Calculated properties

With r²SCAN+rVV10, we obtain for a free-standing (010) film of 6 cation layers cut from polar orthorhombic (Pca21) Hf0.5Zr0.5O2 (polar axis c, Hf and Zr in alternate planes, with 1 × (O replaced by NH) on each face per 27 Å² cell) (remark: not checked against measurements) a surface stress along the cell's 5.06 Å edge (positive if tensile) of 2.80 N/m, a surface stress perpendicular to the cell's 5.06 Å edge (positive if tensile) of 3.83 N/m and a magnitude of the shear surface stress along the cell's 5.06 Å edge of 0.03 N/m.
Calculations on a polar o-phase (Pca21) ZrO₂ (101) film with 6 layers of metal ions and vacuum on both sides (polar axis c, with 1 × (OH⁻ added on the positive face and H⁺ added on the negative face) per 37 Å² cell) with r²SCAN+rVV10 (remark: not checked against measurements) yield a surface stress along the cell's 5.06 Å edge (positive if tensile) of 0.54 N/m, a surface stress perpendicular to the cell's 5.06 Å edge (positive if tensile) of 5.00 N/m and a magnitude of the shear surface stress along the cell's 5.06 Å edge of 1.37 N/m.